DFT results

When an As interstitial (As_i) in wurtzite GaN (charge +3, no free-carrier scattering, averaged over directions) is calculated with r2SCAN + T-matrix and Boltzmann transport (remark: this method missed its lab check on dopants that give free carriers; the defect's scattering is probably a little low), the lattice thermal conductivity at room temperature for a defect concentration of 1 × 10¹⁷ cm⁻³ is 239 W/mK, the lattice thermal conductivity (LTC) with 1 × 10^18 defects/cm^3 at room temperature is 228 W/mK, the phononic thermal conductivity at room temperature with 1 × 10¹⁹ defects per cubic centimetre is 169 W/mK and the lattice thermal conductivity at room temperature for a defect concentration of 1 × 10²⁰ cm⁻³ is 67.2 W/mK.
We ran RPBE//rev-vdW-DF2 on the bond-breaking step O3* → O2* + O* on oxygen-precovered rhodium (211), 7.5 O nm⁻² (1.07 nm² cell) (remark: an adsorbed state may be short-lived; the layer rearranges into a higher form than its reference, and a lower one may exist; no saddle, as the path falls straight to the products) and found that its maximum of the proposed path's energy profile (separately adsorbed products set to zero) is 2.14 eV.
We ran DD-r2SCAN on the Be–Mg complex (Be_In–Mg_In) in ZB InP (in its lowest form at each charge) and found that its defect relaxation volume for q = 0 is -11.0 Å3, its lowest (most negative or least positive) strain derivative of the formation energy among defect orientations, (001) biaxial tension, q = 0 is 10 meV/%, its largest (most positive or least negative) strain derivative of the formation energy among defect orientations, (001) biaxial tension, q = 0 is 114 meV/%, its strain derivative of the defect formation energy for uniaxial stress along [110] (tensile strain positive), charge state 0, minimum over defect orientations is -1 meV/% and its highest slope of formation energy vs. tensile strain among defect orientations, uniaxial stress along [110], charge 0 is 78 meV/%.
We ran transition-state theory on r2SCAN+rVV10 on a single Al atom adsorbed on Ru(0001) at a biaxial strain of −1.5% (remark: not checked against measurements; the program warned about an electronic state; only a scale, as the barrier is under 3 kT) and found that its hopping rate per path in the easiest direction at 400 °C is 2e+11 s⁻¹.
When the product-side complex in the gas-phase protolytic ligand exchange TaH3Cl2 + H2 → TaH4Cl + HCl (singlet) is calculated with ωB97M-V//ωB97X-D3(BJ) (remark: not checked against measurements), the 298 K enthalpy referenced to the isolated reactants is 157.2 kJ/mol.
When interstitial B in TiAlN2 in I41/amd (most stable site, B next to 3 N and 1 Al, B taken from B2H6 with release of H2) is calculated with PBEsol on rescaled r2SCAN geometries (remark: not checked against measurements), the solution energy E_sol excluding zero-point energy is 5.21 eV and the energy of solution corrected for zero-point vibrations using r2SCAN frequencies is 4.93 eV.
We ran LAK ΔSCF on r2SCAN geometries on an Al atom (bonded to 1 O at 1.90 Å and 7 Ti at 2.61 to 3.11 Å; 3.2 Å from the defect's centre; in the electrode's outer plane) at Al on Hf's site (2.9 Å into the amorphous HfO2 from the electrode's outer plane) in a stack of amorphous HfO2 sandwiched between Ti3AlC(001) electrodes (remark: atoms' shifts narrowly missed their lab check; one small model of the interface; includes a wider rearrangement of the stack; the stack's own moments are left out; the frozen core made Al's shifts 12% off in test molecules) and found that its Al 2p core-level shift relative to the mean binding energy inside the defect-free electrode is 0.34 eV.
When an In atom (bonded to 6 O; to 5 O without the defect; 3.50 Å from the defect) at interstitial H (charge -1; as a hydroxyl; nearest metals Zn at 2.2 Å, In at 2.4 Å, In at 2.5 Å, In at 2.7 Å and In at 3.1 Å) in amorphous In-Zn oxide (In:Zn = 5:1) is calculated with DFT-r2SCAN (remark: not checked against measurements; a learned potential made the glass; the structure isn't a minimum in HSE06; it may ionize in a larger cell; metals trap two of the electrons, and in HSE06 such forms are almost never as stable as charge +1; includes a lasting rearrangement of the glass; without the cell's charged background, about 0.2 eV higher per unit of positive charge; with the core hole its sign may differ), the In 1s binding energy shift in the initial-state approximation, relative to the In mean in the pristine film is -0.13 eV and the defect-induced initial-state shift in the In 1s binding energy of the same atom is -0.54 eV.
When an O atom (neighbours Ga at 1.83 Å (which has 4 O), Ga at 1.92 Å (5 O), Ga at 1.94 Å (5 O)) in amorphous In-Ga-Zn oxide (In:Ga:Zn = 1:4:1) (defect-free, quenched sample 3, 1 eV broadening, energy scale calibrated to ZnO's measured peak) is calculated with LAK with a full core hole on r2SCAN geometries (remark: such values missed their lab check; a learned potential made the glass), the O K-edge XANES onset energy at σ = 0.25 Mb is 532.55 eV, the O K-edge absorption centroid position in the 528–548 eV window is 539.32 eV, the O K-edge XAS peak position (1st of 4 peaks) is 534.6 eV, the E_peak (O K-edge XAS, 2nd of 4 peaks) is 538.2 eV, the O K-edge photoabsorption peak location (no. 3 of 4) is 542.8 eV and the E_peak (O K-edge XAS, peak 4 of 4) is 546.4 eV.
When layered hexagonal (held flat) GaN with Mg on 6.25% of the cation sites and W on 2.08% of the cation sites (stress-free, one quasi-random Ga44Mg3WN48 cell) is calculated with DFT (LDA) (remark: not checked against measurements), the cell parameter a is 3.299 Å and the unit-cell parameter c is 4.638 Å.
We ran r2SCAN+rVV10 on the band of the Ga-O stretch of OH bonded to Ga and In (one mode per cell) at the reacting site after the step O-SiH2(NHtBu)* + H2O → O-SiH2(OH)* + tBuNH2 (earlier: SiH2(NHtBu)2 binds at O-H and loses NHtBu as tBuNH2) on InGaZnO4 (amorphous, surface OH: 6.9 nm⁻²) (1.2 nm² cell) (remark: one small patch, and a learned potential made the glass; the product may have lower forms) and found that its average interatomic distance in the bonds that stretch is 1.893 Å and its k_∥ (Cartesian, interatomic, along the bond) is 10.2 eV/Å².
When the reaction Al(CH3)2Cl* → Al(CH3)2* + Cl* on Al/Ir-terminated IrAl(110) precovered with 15.6 Ir per nm² (1.02 nm² cell) is calculated with harmonic transition-state theory on RPBE//rev-vdW-DF2 (remark: the barrier may be far too high, as the path may not begin at the reactant's lowest pose; may be too fast, as any rise to the separated fragments isn't counted), the log10 γ at 300 °C, γ = reaction probability per gas-surface collision is 0.0.